At the HSE06 level, magnesium zinc cadmium selenide (Mg$_{4}$ZnCdSe$_{6}$) [#1] (remark: doubtful: it includes the strain energy of another functional's geometry) shows a mixing energy relative to Mg$_{2}$CdSe$_{3}$ and Mg$_{2}$ZnSe$_{3}$ in the Cc structure of 2.631 meV per atom.